{"formula": "Ba6Pt2Zn", "sg": "P-31m", "xc": "DFT-r2SCAN", "D_calc [g cm⁻³]": 5.04, "energy above the convex hull of competing phases [meV/atom]": 36, "cohesive energy per atom [eV/atom]": 3.29, "Fermi-level density of states [per eV per atom]": 0.47}